{"formula": "Ge(110) surface with Cl termination", "case": "neutral Bi atom on Ge's site, 1.36 nm² cell", "xc": "r2SCAN+rVV10", "remark": "this method missed its lab check; includes the strain of a crowded layer", "E_seg (layer 6 → top layer), negative if favorable [eV]": -0.82, "segregation energy from the sixth atomic layer to the second atomic layer, negative if favourable [eV]": -0.56, "6th-to-3rd-layer segregation energy, negative when segregation is favoured [eV]": -0.14, "segregation energy from layer 6 to layer 4, negative if favorable [eV]": -0.10, "segregation energy from the sixth atomic layer to the top atomic layer, with that site's Cl released to the gas as ½ Cl₂ (negative if favourable) [eV]": -0.62}
{"formula": "clean amorphous HfO₂ surface", "case": "surface Hf atom (bonded to 5 O, and to O of the adsorbate; 1.9 Å below the adsorbate-free surface's top heavy atom) beside reacted H2O (split into OH (on Hf) and H (on O)), coverage 0.84 per nm²", "xc": "r2SCAN+rVV10", "remark": "one small patch, and a learned potential made the glass; other products may be lower", "distance from Hf to its nearest bonded O neighbour [angstrom]": 1.98, "longest Hf–O bond [angstrom]": 2.24, "d(Hf–O_ads) [angstrom]": 2.02}
{"formula": "the aqueous cleavage of the Si-Si bond of SiH-Si at a corner of a ten-atom cage cut from silicon and capped with H, as on a (111) face (a cluster model of silicon) by HF2⁻ with NH4⁺", "case": "3 further explicit waters, etchant at 1 mol/L, its parts already together, an alternative to the lowest path found, direct path with no adduct", "xc": "LC-ωPBE-D3(BJ)/SMD//B3LYP-D4", "remark": "this method missed its lab check", "ΔG‡ at 25 °C (maximum rise in G from the reactants or any prior minimum) [kJ/mol]": 142.9}
{"formula": "non-crystalline In–Ga–Zn oxide with [In]:[Ga]:[Zn] = 3:1:1", "case": "O atom (bonded to 2 In and 2 Zn; 3.37 Å from the defect) at interstitial H (charge +1; as a hydroxyl; nearest metals Ga at 2.4 Å, Zn at 2.4 Å, Zn at 2.7 Å, In at 3.0 Å and In at 3.2 Å)", "xc": "HSE06 on r2SCAN geometries", "remark": "such values missed their lab check; a learned potential made the glass", "C_Q (e²qQ/h) of ¹⁷O [MHz]": 1.55}
{"formula": "GaF3(01-12) at its sixfold site", "case": "reaction Ga* + 3 F* + 3 C2H6(g) → Ga vacancy + Ga(C2H5)3(g) + 3 HF(g) at a top Ga atom (originally bonded to 6 F), 2.01 nm² cell", "xc": "RPBE//r2SCAN+rVV10", "remark": "r2SCAN+rVV10 missed its lab check on which materials etch", "ΔE_rxn per atom removed (overall reaction) [eV]": 5.22}
{"formula": "the reaction AlH3(N(CH3)3)* → AlH3* + N(CH3)3* on Ru(0001) precovered with 3.1 Me-amd per nm²", "case": "1.59 nm² cell, Me-amd: N,N'-dimethylacetamidinate", "xc": "optB88-vdW//rev-vdW-DF2", "remark": "the same calculation in rev-vdW-DF2 missed its lab check on clean surfaces' barriers; the barrier may be too high, as the path starts above the reactants' lowest state; the clean surface's cell may differ in width", "ΔEa,app (covered − clean), with gas-phase reference states [eV]": 1.23}
{"formula": "non-crystalline In–Ga–Zn oxide with [In]:[Ga]:[Zn] = 2:1:3", "case": "O atom (bonded to 2 In and 1 Zn at 1.95 to 2.12 Å), defect-free, quenched sample 3", "xc": "r2SCAN with semicore states", "remark": "such values missed their lab check; a learned potential made the glass", "C_Q (e²qQ/h) of ¹⁷O [MHz]": 4.78}
{"formula": "wurtzite BeO", "sg": "P63mc", "case": "Cl migration by the vacancy mechanism, path: the lowest for long-range travel within one plane, on O's site, paired with a vacancy of O, charge +1", "xc": "r2SCAN", "remark": "a rival form or path lies close; not checked against measurements", "activation energy for migration under hydrostatic strain, volume change -1.5% [eV]": 5.081, "activation energy for migration under hydrostatic strain, volume change +1.5% [eV]": 4.882, "hopping barrier for (001) biaxial strain of -2% [eV]": 5.231, "hopping barrier for (001) biaxial strain of +2% [eV]": 4.723, "migration energy at -1% strain under uniaxial stress along [100], most favorable orientation [eV]": 4.966, "migration energy at +1% strain under uniaxial stress along [100], most favorable orientation [eV]": 4.884}
{"formula": "4H-silicon carbide", "case": "beryllium incorporated on the carbon sublattice (Be_{C}), 4H polytype, charge -1, spin 1/2, on the quasi-cubic site of C, about Cs symmetry, nucleus: Be with 4 Si at 1.97 to 2.02 Å, part of the defect and with the most spin", "xc": "HSE06", "isotropic hyperfine coupling constant for ⁹Be [MHz]": -5.95, "⁹Be anisotropic hyperfine parameter b (A∥ = a + 2b) [MHz]": -5.57, "beryllium-9 nuclear quadrupole coupling constant (NQCC) [MHz]": 1.35, "asymmetry of the EFG tensor": 0.15, "spin-up minus spin-down electron count in the atom's Voronoi cell [electrons]": 0.315, "integrated s spin density inside the atomic PAW sphere [electrons]": 0.007}
{"formula": "zincblende gallium(III) phosphide", "case": "phosphorus antisite on the gallium site (P_{Ga}), charge +1, spin 1/2, about C3v symmetry, nucleus: Ga with 4 P at 2.34 to 2.36 Å, 2.34 Å from the atom with the most spin, mean of 3 alike", "xc": "HSE06", "remark": "the isotropic part lacks core polarization", "gallium-69 hyperfine parameter along the principal axis of weakest coupling [MHz]": -29.8, "⁶⁹Ga A-tensor eigenvalue of intermediate magnitude [MHz]": -33.8, "principal value of A(⁶⁹Ga) with the greatest magnitude [MHz]": -35.7}
{"formula": "scandium trialuminide (Al₃Sc)", "sg": "#221", "case": "L12 structure, in compression along [111], other stresses relaxed", "xc": "r2SCAN", "length of the most stretched Al–Al bond at 0% compressive strain [angstrom]": 2.887, "length of the most stretched Al–Al bond at 0.8% compressive strain [angstrom]": 2.890, "length of the most stretched Al–Al bond at 2% compressive strain [angstrom]": 2.896, "length of the most stretched Al–Al bond at 4% compressive strain [angstrom]": 2.908, "length of the most stretched Al–Al bond at 6% compressive strain [angstrom]": 2.924, "length of the most stretched Al–Al bond at 8% compressive strain [angstrom]": 2.941}
{"formula": "Si₀.₅Ge₀.₅(100)-(2 × 1) with singly H-capped dimer atoms and 0.8 × 10¹⁴ cm⁻² of added O", "case": "recoil ejection of SiHO from the surface, kick along the outward normal to the group SiHO as a whole with ligands that it shared with its neighbours, which has 1 Si-Si, 1 Si-Ge and 1 O-Si bonds to the surface and whose Si lies 1.38 Å below the highest atom, 1.22 nm² cell at 0 K", "xc": "RPBE on r2SCAN geometries", "remark": "not checked against measurements", "unrelaxed removal energy of neutral SiHO (all atoms fixed) [eV]": 6.24}
{"formula": "wurtzite Zn0.67Mg0.33O with Li on 8.33% of the cation sites and compensating vacancies on 4.17% of the O sites", "case": "stress-free, one quasi-random Zn28Mg16Li4O46 cell, uniform polarization reversal through the layered hexagonal structure", "xc": "r2SCAN+rVV10", "remark": "not checked against measurements", "polarization reversal barrier [meV per formula unit]": 37.4, "energy offset of the reversed-polarization state from the starting state, without dopant migration [meV per formula unit]": 11.0, "c-axis spontaneous polarization, half the polarization change on switching [μC cm⁻²]": 73.9}
{"formula": "WS₂ in monolayer form", "case": "etch step O3(g) → O (on 1 S) + O2 (near the surface, with no covalent bond to it) (O3 breaking its O-O bond), 1.39 nm² cell", "xc": "r2SCAN+rVV10", "remark": "its electronic state is in doubt", "zero-point contribution to the reaction energy, referenced to the separated reactants and taken to the product [eV]": 0.04}
{"formula": "[Zr(C₂H₄NO₂)₂(OH)₃]⁻(aq)", "case": "pentagonal bipyramidal, singlet, ligand bound by 2 amine N and 2 carboxyl O; ligand, in any protonation state: glycinate", "xc": "B3LYP-D4/C-PCM with no outer waters", "shortest Zr–ligand bond distance among the carboxyl O donors [angstrom]": 2.236, "d_max(Zr–O_carboxyl) [angstrom]": 2.266, "Zr–N coordination bond length for the ligand's amine group [angstrom]": 2.412, "minimum zirconium–oxygen bond length to an OH ligand [angstrom]": 2.051, "maximum Zr–OH bond distance [angstrom]": 2.069}
{"formula": "dissociation of BOC(CH₃)(CHC(CH₃)(O))* into acac* and B* on Rh(100)", "case": "acac: acetylacetonate", "xc": "rev-vdW-DF2", "remark": "not checked against measurements", "ΔE_rxn (species adsorbed separately) [eV]": 0.23}
{"formula": "amorphous ZrO₂/amorphous Al₂O₃ heterostructure", "case": "O atom (bonded to 4 Al at 1.78 to 2.16 Å; 4.9 Å from the defect's centre; 3.3 Å into the amorphous Al2O3 from the interface) at interstitial H (charge +1; 1.8 Å into the amorphous Al2O3 from the interface) in a stack", "xc": "PBEsol ΔSCF on HSE06 geometries", "remark": "atoms' shifts narrowly missed their lab check; one small model of the interface", "O 1s BE shift vs. the same atom without the defect [eV]": 0.15, "contribution of initial-state effects to the oxygen 1s XPS shift compared with the same atom without the defect [eV]": 0.14, "core-hole screening contribution to the O 1s shift with respect to the same atom in the absence of the defect [eV]": 0.01}
{"formula": "a free-standing (100) film of 6 cation layers cut from polar orthorhombic (Pca21) HfO2", "case": "polar axis c, 1×2 cell, bare, doped with 1 Be for Hf and 1 O vacancy per 51 Å² cell, dopants in the middle layers", "xc": "PBEsol on r2SCAN+rVV10 geometries", "remark": "not checked against measurements; the doped film is only metastable; includes a rearrangement of a face", "E_sol per Be (wurtzite BeO → monoclinic HfO₂) [eV per Be]": 1.961, "absolute value of the change in the vacuum potential jump on dopant incorporation [eV]": 0.14}
{"formula": "SiHCl2 adsorbed on Si-terminated tetragonal MoSi2(112) precovered with 3.6 (Cp) per nm²", "case": "1.65 nm² cell", "xc": "optB88-vdW//rev-vdW-DF2", "remark": "the same calculation in rev-vdW-DF2 missed its lab check on clean surfaces; the layer rearranges into a higher form than its reference, and a lower one may exist; the search may have missed a lower arrangement of the layer", "energy of formation from HCl(g), SiH₄(g) and H₂(g) [eV]": -1.73}
{"formula": "an As vacancy near the interface of pseudomorphic In0.5Al0.5As on In0.5Ga0.5As(001)", "case": "9.5 Å into the In0.5Ga0.5As from interface 2, at a site bonded to 2 Ga + 2 In", "xc": "HSE06", "remark": "one site in one model; one charge is only metastable; the defect moves or rebonds away from this site; not converged with the cell's size; this method missed its lab check", "optical (vertical) defect level for charge -2 → -3, referenced to the valence band edge of In₀.₅Ga₀.₅As [eV]": 1.22, "ionic relaxation energy in charge state -3 after a vertical transition from charge state -2 [eV]": 0.24, "optical (vertical) defect level for charge -3 → -2, referenced to the valence band edge of In₀.₅Ga₀.₅As [eV]": 0.76, "ionic relaxation energy in charge state -2 after a vertical transition from charge state -3 [eV]": 0.22, "mass-weighted structural difference between the equilibrium geometries in charge states -2 and -3 [amu^½ Å]": 5.5}
{"formula": "rutile titania", "sg": "#136", "case": "osmium incorporated on the titanium sublattice (Os_{Ti}), charge -1, spin 1/2, about C2h symmetry, nucleus: O with 3 Ti at 1.92 to 2.03 Å, 4.09 Å from the atom with the most spin, mean of 4 alike", "xc": "PBEsol on HSE06 geometries", "¹⁷O isotropic hyperfine coupling constant [MHz]": -0.22, "electron–nuclear dipolar coupling constant T for ¹⁷O (A∥ = A_iso + 2T) [MHz]": -0.28, "spin-up minus spin-down electron count in the atom's Voronoi cell [electrons]": 0.001}
{"formula": "AlGaSb₂", "sg": "#115", "case": "silver incorporated on the aluminum sublattice (Ag_{Al}), an ordered alloy", "xc": "r2SCAN+rVV10", "dNN(Ag–Sb) at q = -1 [angstrom]": 2.66, "off-center displacement of Ag (charge state -1) [angstrom]": 0.02, "dNN(Ag–Sb) at q = -2 [angstrom]": 2.66, "off-center displacement of Ag (charge state -2) [angstrom]": 0.02}
{"formula": "rupture of the Si-N bond of Si(NH₂)₂F-N(SiH₃)₂ (cluster model of silicon nitride) in aqueous solution by the anion HO₂⁻ with its O-O bond kept", "case": "3 further explicit waters, etchant at 1 mol/L, associative path", "xc": "PBE0-D3(BJ)/SMD//B3LYP-D4", "remark": "this method missed its lab check; the change with temperature is unreliable; probably overstates the barrier, as another protonated group would leave first; ωB97M-V's Si-N barriers are far below those from measured etch rates", "log10 of the reaction rate per bond in 1/s from the Eyring equation at 80 °C with 1 M etchant": 1.9}
{"formula": "protolytic elimination of C₂H₆ from GaH₂(C₂H₅) + H₂ to form GaH₃ in the gas phase", "xc": "CCSD(T)//ωB97X-D3(BJ)", "remark": "the same calculation in ωB97M-V missed its lab check on activation energies; its basis overbinds saddles with such heavy atoms, so the barrier is probably too low", "298 K activation enthalpy for the singlet channel measured from the separated-reactant asymptote [kJ/mol]": 126.1}